First-principles data

We ran r2SCAN on ordered Mg0.4Cd0.2Zn0.4O [R-3m, rhombohedral] and found that its lattice constant a is 3.059 Å, its lattice constant c is 37.83 Å, its density is 6.040 g/cm³, its mean distance to the nearest neighbour is 2.145 Å, its shortest distance from O to its first shell of neighbours is 2.107 Å and its longest distance from O to its first shell of neighbours is 2.330 Å.
We ran HSE06+D3 on C3ClN [P21/m] and found that its lattice constant a is 5.077 Å, its lattice constant b is 6.262 Å, its lattice constant c is 5.992 Å, its density is 1.498 g/cm³, its mean distance to the nearest neighbour is 1.266 Å and its β of the conventional cell is 95.88 °.
We ran r2SCAN on intermetallic Ni3In [P63/mmc, hexagonal] (ε_[1-100] = -2.4%, uniaxial) and found that its lattice constant a is 5.209 Å, its lattice constant c is 4.201 Å, its density is 9.613 g/cm³, its mean distance to the nearest neighbour is 2.499 Å, its shortest distance from Ni to its first shell of neighbours is 2.463 Å and its longest distance from Ni to its first shell of neighbours is 2.876 Å. Measurements on unstrained Ni3In (Ni3Sn type, P63/mmc) find a = 5.32, c = 4.24 Å.
When ordered Cd0.2Hg0.2Zn0.6S [R3m, rhombohedral] is calculated with r2SCAN, the lattice constant a is 3.934 Å, the lattice constant c is 48.99 Å, the density is 5.080 g/cm³ and the mean distance to the nearest neighbour is 2.373 Å.
When Al2BPAs2 [P3m1] (at 9 GPa) is calculated with r2SCAN, the lattice constant a is 3.634 Å, the lattice constant c is 9.202 Å, the density is 3.876 g/cm³, the mean distance to the nearest neighbour is 2.196 Å, the shortest distance from P to its first shell of neighbours is 2.172 Å and the longest distance from P to its first shell of neighbours is 2.302 Å.
When ordered InSe0.75S0.25 [R3m, rhombohedral] (P = 2 GPa) is calculated with r2SCAN+D3(BJ), the lattice constant a is 3.933 Å, the lattice constant c is 48.45 Å, the density is 5.589 g/cm³, the mean distance to the nearest neighbour is 2.592 Å, the shortest distance from S to its first shell of neighbours is 2.529 Å and the longest distance from S to its first shell of neighbours is 2.529 Å.
When L12 Mn3Pt [Pm-3m, cubic] is calculated with r2SCAN, the lattice constant a is 3.934 Å, the density is 9.819 g/cm³, the mean distance to the nearest neighbour is 2.781 Å, the shortest distance from Mn to its first shell of neighbours is 2.781 Å and the longest distance from Mn to its first shell of neighbours is 2.781 Å. Experimentally, it has a = 3.836 Å (L1_2).
When barium aluminum bismuth oxide (Ba2AlBiO6) [Fm-3m, cubic] is calculated with HSE06, the lattice constant a is 8.096 Å, the density is 7.594 g/cm³ and the mean distance to the nearest neighbour is 2.151 Å.
We ran r2SCAN on calcium aluminum oxide (Ca2AlO4) [I4/mmm, tetragonal] and found that its lattice constant a is 3.679 Å, its lattice constant c is 11.82 Å, its density is 3.551 g/cm³ and its mean distance to the nearest neighbour is 1.990 Å.
We ran r2SCAN on GaAl4PSb4 [R3m] and found that its lattice constant a is 4.264 Å, its lattice constant c is 52.29 Å, its density is 4.210 g/cm³ and its mean distance to the nearest neighbour is 2.574 Å.
When cobalt palladium copper nitride (CoPdCu2N) [P4/mmm, tetragonal] ((001)-plane biaxial strain: -3%) is calculated with r2SCAN, the lattice constant a is 3.795 Å, the lattice constant c is 3.805 Å, the density is 9.285 g/cm³, the mean distance to the nearest neighbour is 2.056 Å, the shortest distance from N to its first shell of neighbours is 1.898 Å and the longest distance from N to its first shell of neighbours is 1.902 Å.
When ordered Mg0.5Hg0.5S [P3m1, trigonal] is calculated with HSE06, the lattice constant a is 4.114 Å, the lattice constant c is 13.28 Å, the density is 4.931 g/cm³, the mean distance to the nearest neighbour is 2.493 Å, the shortest distance from S to its first shell of neighbours is 2.453 Å and the longest distance from S to its first shell of neighbours is 2.567 Å.